{"compound": "4H-silicon carbide", "system": "B substitutional on C neighboring a Mg substitutional on Si, 4H polytype, charge -1, on the C site with 4 Si at 1.89 Å and the Si site with 4 C at 1.89 to 1.90 Å, atom: Si with 3 C at 1.87 to 1.91 Å and 1 B at 1.92 Å, 1.9 Å from the defect", "method": "r²SCAN", "ground-state Bader charge of Si [e]": 2.61, "Δq_Bader(Si) relative to the pristine bulk [e]": -0.13}